{"formula": "Li3WO4(OH)", "sg": "P63mc, hexagonal", "xc": "HSE", "calculated smallest valence-to-conduction band separation at the same k-point [eV]": 6.25, "calculated band gap with SOC [eV]": 6.19}
{"formula": "Ir(NO2)3", "sg": "R-3, rhombohedral", "xc": "HSE", "calculated smallest valence-to-conduction band separation at the same k-point [eV]": 3.30}
{"formula": "Ba2O(O2)", "sg": "C2/m, monoclinic", "xc": "r²SCAN", "calculated smallest valence-to-conduction band separation at the same k-point [eV]": 2.53}
{"formula": "Cu2Cr2GeO6", "sg": "C2/m, monoclinic", "xc": "r²SCAN+U", "calculated smallest valence-to-conduction band separation at the same k-point [eV]": 2.60}